Computed values

When the (110) surface of Na2HgO2 in I4/mmm (9.8 Å film) is calculated with PBE+D3(BJ), the theoretical band gap is 1.92 eV. We ran DFT-LDA on a (112̄0)-oriented surface of ordered HgSe₀.₅Te₀.₅ in P3m1 (d_slab = 4.4 Å) and found that its theoretical band gap is 1.46 eV.